## Pb2HfGeO6 (R3m, no. 160)
r2SCAN meta-GGA results
average volume per atom: 12.6 Å^3/atom

## CaNdO2 (I41/amd, no. 141)
r2SCAN, for the best-conducting or the mean polarisation results
energy ħω_pl of the lowest plasma resonance (highest-conductivity or mean polarisation): 2.89 eV